DFT results

PET-MAD-S 1.6 (machine-learned potential) predicts that the tetragonal RhSn<sub>4</sub>(001) surface [No. 142] (11.6 Å thick layer) has a surface formation energy of 0.58 J m-2.

TASK gives a neutral gallium vacancy in a sheet of RhGaSe<sub>3</sub> (simulation box of 20 atoms) a calculated largest spacing between adjacent energy levels near the Fermi level of 0.610 eV and a calculated electronic gap between occupied and empty levels of 0.015 eV.

r²SCAN+SOC predicts that sulfur replacing tellurium in rhombohedral AgInSeTe [No. 160] (1 out of 7) (remark: doubtful: it includes the strain energy of another functional's geometry) has an energy of substitution of -0.54 eV.

LDA predicts that tetragonal Mg<sub>2</sub>Zn<sub>3</sub>S<sub>5</sub> [No. 119] has a calculated bandgap of 2.44 eV.

LDA predicts that magnesium replacing tungsten in 2H-tungsten(IV) sulfide (1 out of 8) (remark: doubtful: the moment doesn't fit the electron count, so bands are partly filled on this k-mesh) has a total spin moment per cell of 0.560 Bohr magnetons and a maximum local spin moment of 0.116 Bohr magnetons.

PBEsol predicts that copper replacing bismuth in eulytine (bismuth orthosilicate) (1 out of 8) has a total spin moment per cell of 2 Bohr magnetons and a maximum local spin moment of 0.799 Bohr magnetons.

PBEsol predicts that gallium replacing aluminum (site 2 of 2) in orthorhombic BaAl<sub>4</sub>O<sub>7</sub> [No. 31] (12.5% Ga doping) has a calculated largest spacing between adjacent energy levels near the Fermi level of 3.962 eV and a calculated electronic gap between occupied and empty levels of 3.962 eV.

PBEsol gives a neutral germanium vacancy (site 3 of 3) in monoclinic Sn<sub>2</sub>Ge<sub>3</sub>Si<sub>7</sub> [No. 6] (24-atom supercell, elemental reference states) (remark: doubtful) a formation energy of 2.09 eV.

PBEsol predicts that molybdenum replacing indium (11-fold site) in trigonal Pd<sub>2</sub>In<sub>3</sub> [No. 164] (1 out of 18) has an average DOS within approximately ±0.4 eV of the Fermi level of 0.391 states/eV per atom, an electron spin polarization in an energy window around E<sub>F</sub> of 2.81 %, a total spin moment per cell of 1.026 Bohr magnetons and a maximum local spin moment of 0.861 Bohr magnetons.

r2SCAN gives monoclinic Al<sub>16</sub>P<sub>10</sub>SiAs<sub>5</sub> [No. 9] (dopants on mutually distant sites) a pair interaction energy (negative = attractive) of -0.074 eV.

N12 predicts that sulfur replacing arsenic in B8 aluminium arsenide (5.56% S doping) (remark: doubtful) has an average DOS within approximately ±0.4 eV of the Fermi level of 0.146 states/eV per atom.

HSE06 gives a (100)-oriented film of YMnFeGe<sub>2</sub> (thickness of about 8 Å, with substitution of the outermost Mn by Re) an average DOS within approximately ±0.2 eV of the Fermi level of 0.307 states/eV per atom, an electron spin polarization in an energy window around E<sub>F</sub> of 13.88 % and a maximum local spin moment of 3.466 Bohr magnetons.

LDA gives O substituting for N (site 2 of 4) in HfZr6N7 [I4/mmm] (14.3% O) an average DOS within approximately ±0.4 eV of the Fermi level of 0.351 states/eV per atom.

LDA predicts that the (010) surface of Rb2AgTaS4 [Fddd] (10.1 Å film) has an IP of 4.81 eV.

HSE06 gives cadmium replacing aluminum in tetragonal AgAlSe<sub>2</sub> (silver aluminium diselenide) [No. 84] (1 out of 8) (remark: doubtful: it includes the strain energy of another functional's geometry) an energy of substitution of 2.86 eV.

HSE06 predicts that tetragonal TaNi<sub>2</sub>Zn [No. 123] has a V/N of 12.9 Å³/atom.